Calculated properties

Within PBE0-D3(BJ)//ωB97X-D3(BJ), electron attachment to an isolated CuCl(NH$_{2}$) molecule with dissociation into neutral CuCl and the NH$_{2}$⁻ anion (remark: not checked against measurements; the double hybrid and the other functionals disagree) is found to have a thermochemical threshold energy at 0 K of 1.88 eV. the gas-phase dissociative ionization e⁻ + NbO(NH2)3 → NbO(NH2)2 + NH2⁺ + 2 e⁻ was studied in CCSD(T)//ωB97X-D3(BJ) (remark: not checked against measurements; some of this molecule's thresholds have a large triples correction; a structure keeps a stray imaginary mode), where its thermochemical threshold energy at 0 K equals 15.15 eV. the gas-phase ion-pair formation e⁻ + Ru(Me-amd)2(CO)2 → Ru(Me-amd)2(CO)⁻ (rearranged) + CO⁺ + e⁻ (Me-amd: N,N'-dimethylacetamidinato) was studied in B2GP-PLYP-D3(BJ)//ωB97X-D3(BJ) (remark: not checked against measurements), where its thermochemical threshold energy at 0 K equals 15.03 eV. the reaction SnH$_{2}$(SiH$_{3}$)(g) + e⁻ → SnH(SiH$_{3}$)⁺(g, rearranged) + H⁻(g) + e⁻ was studied in r²SCAN-D4//ωB97X-D3(BJ) (remark: not checked against measurements), where its thermochemical threshold energy at 0 K equals 8.96 eV.